Computed values

| Crystal | Case | Method | Remark | Result |
|---|---|---|---|---|
| gaseous IrOCl | name: chlorooxoiridium | ωB97M-V//ωB97X-D3(BJ) | not checked against measurements; a ground state's spin is unsure; spin-contaminated | first VDE of the corresponding monoanion 2.83 eV |
| gaseous V(NMe2)4 | name: tetrakis(dimethylamido)vanadium | B2GP-PLYP-D3(BJ)//ωB97X-D3(BJ) | not checked against measurements; spin-contaminated | first VDE of the corresponding monoanion 0.62 eV |
| gaseous HfCl(NH2)3 | name: triamidochlorohafnium | PBE0-D3(BJ)//ωB97X-D3(BJ) | not checked against measurements; the ion is at best metastable | first VDE of the corresponding monoanion 1.04 eV |
| gaseous RhCl2Br | name: bromodichlororhodium | r2SCAN-D4//ωB97X-D3(BJ) | not checked against measurements; a ground state's spin is unsure; not a one-electron transition, so may not be a spectrum's first strong band | first VDE of the corresponding monoanion 4.09 eV |
| gaseous Mo(NH2) | name: amidomolybdenum | ωB97M-V//ωB97X-D3(BJ) | not checked against measurements | first VDE of the corresponding monoanion 0.63 eV |
| gaseous TiCl(NH3) | name: amminechlorotitanium | PBE0-D3(BJ)//ωB97X-D3(BJ) | not checked against measurements | first VDE of the corresponding monoanion 0.63 eV |
| gaseous ZrF4(NHMe2) | name: (dimethylamine)tetrafluorozirconium | r2SCAN-D4//ωB97X-D3(BJ) | not checked against measurements; the ion is at best metastable | first VDE of the corresponding monoanion 0.97 eV |
| gaseous FeOF | name: fluorooxoiron | r2SCAN-D4//ωB97X-D3(BJ) | not checked against measurements | first VDE of the corresponding monoanion 2.35 eV |
| gaseous pyrazine | - | r2SCAN-D4//ωB97X-D3(BJ) | not checked against measurements; more diffuse functions might bind the anion more; the ion is at best metastable | first VDE of the corresponding monoanion 0.17 eV |
| gaseous Zr(NEt2)2 | name: bis(diethylamido)zirconium | r2SCAN-D4//ωB97X-D3(BJ) | not checked against measurements | first VDE of the corresponding monoanion 0.30 eV |
| gaseous Co(CO)(NO)(OH2) | name: aqua(carbonyl)(nitrosyl)cobalt | CCSD(T)//ωB97X-D3(BJ) | not checked against measurements; not a one-electron transition, so may not be a spectrum's first strong band | vertical photodetachment energy of the anion (loosely associated fragments) 2.68 eV |
| gaseous Co2(CO)8 | name: dicobalt octacarbonyl | PBE0-D3(BJ)//ωB97X-D3(BJ) | not checked against measurements | VDE of the rearranged anion 2.81 eV |